DD-r2SCAN + one-dimensional multiphonon theory with HSE06 coupling run on InGaZnO4 (P2/m), Pt on Ga's site, with its cations ordered, net spin 1 μB at charge +2 and 0 μB at charge +1 (remark: such values missed their lab check badly, and real capture can be far faster) finished: direct multiphonon capture cross-section at 300 K (hole capture at charge +1) = 1.6e-18 cm²
r2SCAN + one-dimensional multiphonon theory with HSE06 coupling run on monoclinic HfO2 (P2_1/c), O-site As (As_O), at the O site with 4 Hf neighbors (average distance 2.20 Å), spin moment 0 μB in the +5 charge state and 1 μB in the +4 charge state, with the +5 charge state in a metastable structure (remark: it has rearranged away from the named sites; one charge is never the lowest (negative U); an unsure charge correction; from an extrapolated curve; other routes probably dominate; such values missed their lab check badly, and real capture can be far faster) finished: direct multiphonon capture cross-section at 300 K (electron capture at charge +5) = 1e-16 cm²
HISS + one-dimensional multiphonon theory with HSE06 coupling run on 4H-SiC, Si-site B (B_Si), at the h site of Si, total magnetic moment 1 μ_B for q = 0 and 0 μ_B for q = -1 (remark: the carrier changes its orbital on the way; such values missed their lab check badly, and real capture can be far faster) finished: direct multiphonon capture cross-section at 300 K (electron capture at charge 0) = 2.3e-23 cm²
HSE06 + one-dimensional multiphonon theory run on diamond cubic Si (Fd-3m), interstitial Re, net spin 1 μB at charge 0 and 2 μB at charge -1 (remark: the spin is unsure; such values missed their lab check badly, and real capture can be far faster) finished: direct multiphonon capture cross-section at 300 K (electron capture at charge 0) = 6.3e-16 cm², direct multiphonon capture cross-section at 150 K (electron capture at charge 0) = 7.9e-16 cm², direct multiphonon capture cross-section at 450 K (electron capture at charge 0) = 5.4e-16 cm², direct multiphonon capture coefficient at 300 K (electron capture at charge 0) = 1.3e-08 cm³/s, activation energy of the capture cross-section near 300 K (electron capture at charge 0) = -0.01 eV